[HSE06-D3(BJ)//r2SCAN+rVV10] amorphous MoO3 with 4.1 OH/nm² (model of the native oxide on Mo), reaction pyridine → C5H4N* + H* (by C-H scission), 1.46 nm² cell (remark: not checked against measurements; one patch of a glass that a learned potential made): ΔE_rxn (separated reactants → adsorbed products) = -1.47 eV
[GGA-PBEsol] silicon (Si) (space group Fd-3m), ordered Ge-for-Si substitution (1 per 32 Si sites), neutral Si31Ge cell of symmetry I-43m, in shear on (111) along [11-2], other stresses relaxed (remark: not checked against measurements; earlier instabilities weren't tested): ideal shear strength (ISS) taken as the first peak in true stress = 6.64 GPa, engineering shear strain γm corresponding to the stress maximum = 28 %, change in ideal shear strength relative to the pure host = -1.0 %
[ωB97M-V without VV10//ωB97X-D3(BJ)] gaseous P(OMe), name: methoxophosphorus: molecular dipole moment = 1.77 D
[r2SCAN+rVV10] α-cristobalite SiO2(101) surface with 4.9 single silanol groups per nm², band of the umbrella of CH3 bonded to In (2 modes per cell) at the reacting site after the step O-H* + InMe3 → O-InMe2* + CH4, 1.6 nm² cell (remark: such values missed their lab check in r2SCAN+rVV10; the product may have lower forms): intensity-weighted mean harmonic frequency = 1190 cm-1, ω_harm (D in place of H) = 917 cm-1